DFT results

| Crystal | Space group | Case | Functional | Remark | Result |
|---|---|---|---|---|---|
| Ru2Al3 | I4/mmm | Y migration by the vacancy mechanism, on Al's site, paired with a vacancy of Al | DFT (r2SCAN) | - | net atomic charge of Y from Bader analysis, lowest-energy state 1.42 e; μ(Y) in the lowest-energy state 0 Bohr magnetons; defect-induced volume change upon relaxation, lowest-energy state 5.4 Å3; shortest Y–Ru interatomic distance in the most stable configuration 2.63 Å; shortest Y–Al interatomic distance in the most stable configuration 2.76 Å |
| clean cobalt (0001) surface | - | reaction TaCl5 → TaCl4* + Cl* (dissociative adsorption), 0.84 nm² simulation cell | r²SCAN+rVV10 | this method missed its lab check on barriers | activation barrier relative to the adsorbed state 0.03 eV; saddle-point energy relative to the separated reactants -3.00 eV; Ea,rev 0.33 eV |
| amorphous InZnO_x (In/Zn = 1/2) | - | O atom (bonded to 4 Zn; 2.81 Å from the defect) at an O vacancy (charge +2; the missing O was bonded to 2 In and 2 Zn; nearest metals Zn at 2.3 Å, Zn at 2.3 Å, In at 2.7 Å, In at 3.0 Å and Zn at 3.0 Å) | DFT (r2SCAN) | such values missed their lab check; a learned potential made the glass | ¹⁷O QCC (C_Q) 3.06 MHz; quadrupolar asymmetry 0.77 |
| bare TiN(100) | - | N atom (in C4H12HfN2; bonded to 2 C and Hf) of the adsorbed product of the step Hf(NMe2)3* → Hf(NMe2)2* + NMe2* (earlier: Hf(NMe2)4 dissociates at its bond to NMe2), coverage 0.86 per nm² | r²SCAN+rVV10 | the program warned about the relaxation's electronic state; the product may have lower forms | distance from N to its nearest bonded C neighbour 1.44 Å; maximum bond distance r_max(N–C) 1.45 Å; N–Hf bond length 2.04 Å; height above the topmost non-hydrogen atom of the adsorbate-free surface 3.5 Å |
| P42/nmc tetragonal Hf0.5Zr0.5O2, Ba on 6.25% of cation sites, compensating O vacancies on 3.12% of O sites | - | on a (111) polar-phase template at 0% epitaxial strain, in its own energetically favored orientation, one Hf15Zr15Ba2O62 quasirandom configuration | HSE06 on r²SCAN+rVV10 geometries | not checked against measurements; the tetragonal cell is distorted, and is tetragonal only on average | calculated electronic band gap (counting any defect levels) 5.54 eV |
| the reaction Co(tmeda)* → Co* + tmeda* on Co/Si-terminated CoSi2(110) | - | tmeda: tetramethylethylenediamine | RPBE//rev-vdW-DF2 | the saddle is mainly another motion than the bond's breaking | activation energy from the adsorbed reactant 0.49 eV |
| GaSb (space group F-43m) doped with 2.7×10²⁰ cm⁻³ O occupying 1.56% of the Sb sublattice | - | periodic array of neutral dopants, undoped r2SCAN+rVV10 lattice, site symmetry 3m, no SOC | LAK on r²SCAN geometries | not checked against measurements; another form is close in energy, and other methods may prefer it; one dopant per cell can't show mixed charge states | host-band free-carrier density normalised to the dopant density 0.00 |
| WSSe homobilayer with atomic sequence S-W-Se-Se-W-S from the bottom, on the sliding pathway from AbA BcB to AbA CaC | - | strain: +4% biaxial, stacking order: bottom → top, anions: uppercase | optB86b-vdW | not checked against measurements; sensitive to the choice of valence shells | interlayer cohesive energy 23.84 meV/Å²; barrier height along the sliding path 16.75 meV per unit cell; area-normalised energy barrier to interlayer sliding 1.713 meV/Å²; maximum interlayer shear stress 447 MPa |
| In vacancy near the pseudomorphic In0.5Ga0.5As/InP(001) interface | - | in the InP, 0.8 Å away from interface 1, site bonded to 2 arsenic and 2 phosphorus atoms | HISS | one site in one model; the same calculation in HSE06 missed its lab check | ε(-2/-3) − E_VBM, In0.5Ga0.5As 0.78 eV |
| RC for the gas-phase protolysis CoCl2 + (CH3)3CNH2 → Co((CH3)3CNH)Cl + HCl | - | quartet electronic state | ωB97X-D3(BJ) | - | entropy relative to the separated reactants at 298 K and 1 bar -142.3 J/(mol K); q_Hirshfeld (first reactant fragment) -0.32 e; net spin population on the first reactant fragment 2.92 |
| HfO2 | Pca21 | Ti on Hf's site next to interstitial O, charge +1, spin 1/2, about C1 symmetry, nucleus: Ti with 8 O at 1.91 to 2.70 Å, part of the defect, 2.16 Å from the atom with the most spin | hybrid DFT (HSE06) | transition-metal guests' couplings missed their lab check; this charge is never the stable one; the electron may be partly the host's own | ⁴⁷Ti isotropic hyperfine coupling constant 1.67 MHz; dipolar hyperfine constant T for ⁴⁷Ti (A∥ = a_iso + 2T) 0.23 MHz |
| HfZrO4 | Pc | W on Hf's site next to a vacancy of O, polar orthorhombic phase, Hf and Zr in alternate (001) planes, charge +3, spin 1/2, on the O site with 2 Hf and 2 Zr at a mean 2.19 Å, about C1 symmetry, nucleus: Zr with 7 O at 2.03 to 2.32 Å, 3.4 Å from the atom with the most spin | DD-PBE0 on HSE06 geometries | - | atomic spin population (Voronoi partitioning) 0.010 electrons |
| interstitial C near the interface of Al2O3 on 4H-SiC(0001) | - | 1.0 Å into the amorphous Al2O3 from interface 1, the Si face, (0001), of 4H-SiC against Al2O3, bonded to 1 O + 1 Si at charge +2, bonded to 1 Al + 1 H + 1 O + 1 Si at charge -2 | hybrid DFT (HSE06) | one site in one model; shallow levels aren't counted; includes a wider rearrangement of the stack; the defect moves or rebonds away from this site | lowest-formation-energy charge state with the Fermi level at the valence band edge of 4H-SiC 2 e; lowest-formation-energy charge state at the 4H-SiC conduction band minimum -2 e |
| amorphous form of In2O3 | - | O atom (of those within 4 Å) whose 1s level changes most at interstitial H (charge -1) | LAK ΔSCF on r²SCAN geometries | not checked against measurements; a learned potential made the glass; without the cell's charged background, about 0.2 eV higher per unit of positive charge; some sites aren't minima in HSE06; some sites include a lasting rearrangement of the glass; most sites probably have a lower form | mean O 1s core-level binding-energy shift over 28 sites (relative to the O mean in the defect-free film) -0.32 eV; lowest O 1s core-level shift among 28 sites, relative to the mean O 1s binding energy of the defect-free film -0.88 eV; O 1s core-level shift (CLS) from the mean O 1s BE of the defect-free film, maximum across 28 sites 0.35 eV; ΔEB(O 1s) relative to the O average in the defect-free film (mean of the 10 sites coordinated to 3 In) -0.54 eV; ΔEB(O 1s) relative to the O average in the defect-free film (mean of the 18 sites coordinated to 4 In) -0.19 eV |
| bare Mo(110) slab | - | N atom (in C8H20N2Si; bonded to 2 C and Si) of reacted SiH2(NEt2)2 (split into C8H21N2Si (on Mo) and H (on Mo)), adsorbate coverage of 0.65 per nm² | RPBE ΔSCF on r²SCAN+rVV10 geometries | its lab check passed, but had no case like this; other products may be lower | N 1s binding energy (referenced to the Fermi level, calibrated to one measured line) 398.20 eV |
| adsorbate-free Pd(111) surface | - | ordered monolayer of the amine C12H27N (R-NH2 → RNH2*, R = dodecyl), 4.36 molecules/nm², 2 per cell | rev-vdW-DF2 | this kind of calculation missed its lab check; r2SCAN+rVV10's magnetism here may be an artefact; such changes were mostly too negative | work function shift ΔΦ on coating -2.99 eV |